formula, case, method, remark, quadrupole coupling C_Q of ¹⁷O [MHz]
a-InGaZnO4 model prepared by cooling at 3 K/ps, "O atom (bonded to 1 In, 1 Ga and 1 Zn at 1.85 to 2.19 Å), pristine, quenched model 8", LAK on r²SCAN geometries, such values missed their lab check; a learned potential made the glass, 5.20